First-principles data

Calculations on the reaction Si2Cl6* → SiCl2SiCl3* + Cl* on Si-terminated CoSi2(111) precovered with 2.7 Me-amd per nm² (1.49 nm² cell, Me-amd: N,N'-dimethylacetamidinate) with RPBE//rev-vdW-DF2 (remark: the layer has a lower arrangement that the search missed; the barrier may be too low, as DFT didn't follow the whole path; the reactant is unbound in this method, so this means little) yield an activation barrier from the adsorbed reactant of 0.39 eV. With PBEsol on rescaled r²SCAN geometries, we obtain for S bound to the Ru vacancy in RuO₂ in #136 (remark: not checked against measurements; run without spin, though r2SCAN would give the crystal moments) a log10 of the vacancies per host atom needed to trap half of the S (100 °C) of -62.4, a log10 of the vacancies per host atom needed to trap half of the S (400 °C) of -34.9 and a log10 of the vacancies per host atom needed to trap half of the S (800 °C) of -22.2.